First-principles data

Within r2SCAN, a (130) slab of ScRh2Si (scandium rhodium silicide) (Cmcm, no. 63) is found to have a surface energy σ of 1.66 J/m2.
Within r2SCAN+rVV10, a (0001) slab of Mg2Ga2S5 (magnesium gallium sulfide) (P-3m1, no. 164) is found to have a surface energy σ of 0.13 J/m2.
Within r2SCAN+rVV10, a (211) slab of As5Se8 (F-43m, no. 216) is found to have a surface energy σ of 0.24 J/m2.
The (100) surface of Ba24MnSi7O40 (I-4m2) was studied in r2SCAN, where its surface energy σ equals 1.01 J/m2.
Within r2SCAN, the (112) surface of CePt2Au3 (Imm2) is found to have a surface energy σ of 1.29 J/m2.
A (001) slab of Er6CoTe2 (erbium cobalt telluride) (Amm2, no. 38) was studied in r2SCAN+rVV10, where its surface energy σ equals 1.03 J/m2.
A (021) slab of Cr2O(PO4) (C2/c, no. 15) was studied in r2SCAN+U+rVV10 (remark: may be polar), where its surface energy σ equals 1.44 J/m2.
Within r2SCAN, a (001) slab of Nd-Fe-Ga compound NdFe5Ga7 (Imm2, no. 44) is found to have a surface energy σ of 1.27 J/m2.
Within r2SCAN, a (111) slab of Rb2NaYCl6 (rubidium sodium yttrium chloride) (Fm-3m, no. 225) (remark: perhaps lowered by a distortion) is found to have a surface energy σ of 0.23 J/m2.
A (100) slab of BiIn2GaS6 (bismuth indium gallium sulfide) (P21/m, no. 11) was studied in r2SCAN+rVV10, where its surface energy σ equals 0.51 J/m2.
Within r2SCAN+rVV10, a (021) slab of PbTi2O6 (lead titanium oxide) (Pbcn, no. 60) is found to have a surface energy σ of 1.33 J/m2.
A (111) slab of La-Mg-Al compound LaMg8Al4 (I4/mmm, no. 139) was studied in r2SCAN, where its surface energy σ equals 0.81 J/m2.
A (110) slab of Sc-Mg compound ScMg3 (Pm-3m, no. 221) was studied in r2SCAN, where its surface energy σ equals 1.08 J/m2.
Within r2SCAN, a (60-1) slab of beta-AgVO3 (Cm, no. 8) is found to have a surface energy σ of 0.47 J/m2.
A (100) slab of Lu2GeTe (I41/amd, no. 141) was studied in r2SCAN+rVV10, where its surface energy σ equals 0.76 J/m2.
Within r2SCAN, a (100) slab of B2 RuSi is found to have a surface energy σ of 1.89 J/m2.
Within r2SCAN+rVV10, a (110) slab of LiCd2GaTe4 (lithium cadmium gallium telluride) (I-4, no. 82) is found to have a surface energy σ of 0.61 J/m2.
Within r2SCAN, a (100) slab of Fe-Co compound FeCo (Fd-3m, no. 227) is found to have a surface energy σ of 2.75 J/m2.
A (10-14) slab of HfTiC2 (hafnium titanium carbide) (R-3m, no. 166) was studied in PBEsol, where its surface energy σ equals 1.88 J/m2.
A (110) slab of CeRh2As2 (cerium rhodium arsenide) (P4/nmm, no. 129) was studied in r2SCAN, where its surface energy σ equals 1.09 J/m2.
Within r2SCAN, a (01-1) slab of TbCuW2O8 (terbium copper tungsten oxide) (P-1, no. 2) is found to have a surface energy σ of 0.60 J/m2.
A (0001) slab of Mg-Ag compound Mg3Ag2 (R-3m, no. 166) was studied in r2SCAN, where its surface energy σ equals 0.95 J/m2.
The (110) surface of ThB12 (Fm-3m) was studied in r2SCAN+rVV10, where its surface energy σ equals 2.94 J/m2.
A (101) slab of SrPrCuSe3 (strontium praseodymium copper selenide) (Pnma, no. 62) was studied in r2SCAN+rVV10, where its surface energy σ equals 0.66 J/m2.
Within r2SCAN, the (10-1) surface of Er2Mo2C3 (C2/m) is found to have a surface energy σ of 2.31 J/m2.
Within r2SCAN, the (10-12) surface of ScTa4C4 (P-3m1) is found to have a surface energy σ of 2.53 J/m2.
Within r2SCAN+rVV10, a (110) slab of Ti6ON2 (P42/mnm, no. 136) is found to have a surface energy σ of 2.66 J/m2.
Within r2SCAN, a (111) slab of La7YCu16O32 (lanthanum yttrium copper oxide) (C2, no. 5) (remark: may be polar) is found to have a surface energy σ of 1.33 J/m2.
A (120) slab of CuSbSe (Pmn21, no. 31) was studied in r2SCAN, where its surface energy σ equals 0.37 J/m2.
Within r2SCAN+rVV10, a (-112) slab of Ge4SeS3 (P-1, no. 2) is found to have a surface energy σ of 0.34 J/m2.
A (211) slab of L21 Pd2ZrAl was studied in r2SCAN, where its surface energy σ equals 1.75 J/m2.
A (012) slab of Ni-In-Pb compound Ni3In6Pb (Pmmn, no. 59) (without spin polarization) was studied in r2SCAN, where its surface energy σ equals 0.72 J/m2.